Simulation summary

Formula  Symmetry  Case  Theory  Remark  Result
GaAs  #216  (111) coherent twin boundary, rotational twin, out-of-plane strain of −3%, with the work done against the resulting stress, held constant, included  LDA on r2SCAN geometries  not checked against measurements  fault energy per unit area 32.2 mJ/m²
α-cristobalite SiO2(101) with 4.9 Cl per nm²  -  reaction Cl* + aniline → NHPh* + HCl, 1.63 nm² cell  rev-vdW-DF2//r2SCAN+rVV10  not checked against measurements  E(adsorbed products) − E(separated reactants) -0.18 eV; ΔE, separated reactants → separated products 0.10 eV; product desorption energy 0.28 eV
CH3NC(CH3)NCH2 adsorbed on Al/Sc-terminated Al3Sc(111)  -  -  rev-vdW-DF2  -  ΔE_ZPE upon adsorption 0.04 eV; adsorbate net charge from Bader charge analysis -1.63 e; adsorbate-induced work function change, one adsorbate per 1.16 nm² -1.10 eV; highest harmonic wavenumber of the adsorbate 3062 1/cm
second transition state in the aqueous cleavage of the Si-N bond of Si(NH2)2(OH)-NHSiH3 (a cluster model of silicon nitride) by HF with acetic acid  -  3 further explicit waters, etchant at 1 mol/L, its parts already together, associative path; at this point: H transfer  ωB97M-V/SMD//B3LYP-D4  -  Wiberg bond order (WBO) of the silicon–nitrogen bond to the leaving group 0.79; IAO partial charge of the central Si 1.82 e; leaving-nitrogen IAO charge -1.18 e
the reaction Mo(C6H6)(CO)3* → Mo(C6H6)(CO)2* + CO* on Mo(110) precovered with 11.4 O per nm²  -  1.75 nm² cell  r2SCAN+rVV10//rev-vdW-DF2  the same calculation in rev-vdW-DF2 missed its lab check on clean surfaces' barriers; the layer has a lower arrangement that the search missed; the layer rearranges into a higher form than its reference, and a lower one may exist; the clean surface's cell may differ in width  transition-state energy relative to that on the clean surface, both referenced to the gas phase 3.23 eV
reaction Ru(EtCp)2* → Ru(EtCp)* + (EtCp)* on Ru(0001) precovered with 5.0 O per nm²  -  surface cell area 1.59 nm²  r2SCAN+rVV10//rev-vdW-DF2  the same calculation in rev-vdW-DF2 missed its lab check on clean surfaces' barriers; a lower path, on which other bonds change too, may exist; the path may rise further; any barrier to entering the layer is left out; only an estimate, as no saddle converged  transition-state level on the energy profile, with the gas-phase reactant as zero -0.03 eV
polar orthorhombic (Pca21) HfO2 with In on 6.25% of the cation sites and Ta on 6.25% of the cation sites  -  stress-free, one quasi-random Hf28In2Ta2O64 cell  DFT-r2SCAN  -  ε_r^S (static, mean) 22.1; clamped static relative permittivity along a (long axis) 19.5; κ along b (static, fixed strain) 24.2; static dielectric constant along the polar c axis at fixed strain 22.6
OSG (SiCOH) with one methyl group per Si atom (modeled as Si22C22O33H66)  -  reaction Si-CH3 + HCl → Si-Cl + CH4 of one molecule with one Si-CH3 bond, for the bond that gave the lowest TS in the search  PBE0-D3(BJ) on r2SCAN+rVV10 geometries  barely checked against measurements; the glass is a bond-switching model; probably about 0.2 eV too low, to judge by coupled cluster on molecules  activation barrier ΔE‡ referenced to the molecule's most stable precursor state at the bond 1.59 eV